Calculated properties

| crystal | symmetry | system | theory | calculated bandgap [eV] |
|---|---|---|---|---|
| HfO4Sn | P-4m2 | at 5 gigapascals | HSE | 3.4 |
| Ba4InNbO8 | C2/m | - | GLLB-SC | 4.3 |
| BaSrHfTiO6 | F-43m | -0.75% biaxial strain in the (001) plane | GW (G0W0@PBE) | 4.0 |
| OPb | - | nanosheet | HSE | 3.5 |
| cotunnite-type BaI2 | - | - | PBE0@PBE | 5.2 |
| In2GaAs2Sb | Imm2 | - | GGA-PBEsol | 0.0 |
| BiGe2Sb3Te8 | Cm | at 2 gigapascals | r²SCAN | 0.0 |
| O8Sn3Ti | Immm | - | PBE+U | 1.8 |